Simulation summary

## Bi2NiO6 (P42/mnm)
r²SCAN+U results
m* of holes parallel to the (001) plane: 12 m₀
hole eff. mass (c direction): 5.1 m₀